Simulation summary

Compound & Case & Method & Remark & BE(Mo 3d5/2) relative to the Fermi edge with single-line experimental calibration [eV] & Mo 3d5/2 binding energy shift relative to the substrate peak [eV] & Mo 3d5/2 XPS shift due to initial-state effects, measured from the substrate's own peak [eV] & Final-state term of ΔEB(Mo 3d5/2) relative to the substrate peak [eV] \\
\hline
bare Mo(110) surface & surface Mo atom (bonded to 10 Mo, and to O and C of the adsorbate; level with the adsorbate-free surface's top heavy atom; one of 4 alike) beside the adsorbed product of the step Ru(dmbd)(CO)3 → Ru(dmbd)(CO)2* + CO* (dmbd = 2,3-dimethylbutadiene), surface concentration Γ = 0.89 nm⁻² & r2SCAN ΔSCF on r2SCAN+rVV10 geometries & its lab check passed, but had no case like this; the product may have lower forms & 227.89 & -0.01 & 0.08 & -0.09 \\